Computed values

PBEsol predicts that FeLuSi (space group P4/nmm) has a minimum optical phonon frequency ω_min at the Γ point (imaginary modes negative) of 100.3 cm-1. PET-OMat-S (machine-learned potential) gives In2GeS4 (space group I-4m2) a minimum optical phonon frequency ω_min at the Γ point (imaginary modes negative) of -134.2 cm-1. SevenNet-0 (machine-learned potential) gives Bi2ZnHf6 (space group P-62m) a minimum optical phonon frequency ω_min at the Γ point (imaginary modes negative) of 45.20 cm-1. PET-OMAD-S+D3(BJ) (machine-learned potential) gives C7H11NO4 (space group P21) a minimum optical phonon frequency ω_min at the Γ point (imaginary modes negative) of 28.66 cm-1. PET-OMat-S (machine-learned potential) gives Ni7Co (space group I4/mmm) a minimum optical phonon frequency ω_min at the Γ point (imaginary modes negative) of 153.4 cm-1. HISS gives AlCu2Ti (space group P4/mmm) a minimum optical phonon frequency ω_min at the Γ point (imaginary modes negative) of 143.0 cm-1. PET-OMAD-S (machine-learned potential) gives Zn2BeSeTe2 (space group P3m1) a minimum optical phonon frequency ω_min at the Γ point (imaginary modes negative) of 40.22 cm-1. PET-OMat-S (machine-learned potential) gives Mn2Fe3Pd3 (space group R-3m) (remark: not the ground state) a minimum optical phonon frequency ω_min at the Γ point (imaginary modes negative) of 38.05 cm-1. PET-OMAD-S (machine-learned potential) gives HfPb2S4 (space group Pbam) a minimum optical phonon frequency ω_min at the Γ point (imaginary modes negative) of 29.93 cm-1. MACE-MPA-0 (machine-learned potential) gives B4PAsSb2 (space group Amm2) a minimum optical phonon frequency ω_min at the Γ point (imaginary modes negative) of 85.41 cm-1. PBEsol gives Y3Cu2Au (space group P4/mmm) a minimum optical phonon frequency ω_min at the Γ point (imaginary modes negative) of 59.36 cm-1. MACE-MPA-0+D3(BJ) (machine-learned potential) gives C3H20N4S10 (space group Fmm2) a minimum optical phonon frequency ω_min at the Γ point (imaginary modes negative) of -30.43 cm-1. HSE06 gives Ag6Si (space group P4/mmm) a minimum optical phonon frequency ω_min at the Γ point (imaginary modes negative) of 75.83 cm-1. PBEsol gives PbAu (space group P63/mmc) a minimum optical phonon frequency ω_min at the Γ point (imaginary modes negative) of 60.13 cm-1. PET-OMat-S (machine-learned potential) predicts that Pt2Co6SiGe3 (space group P3m1) has a minimum optical phonon frequency ω_min at the Γ point (imaginary modes negative) of 44.02 cm-1. EAM (force field) predicts that CuPd2Zr3 (space group Cmmm) (remark: doubtful: it relaxed to a cell whose proportions differ from the given one's by over 8%) has a minimum optical phonon frequency ω_min at the Γ point (imaginary modes negative) of 29.51 cm-1.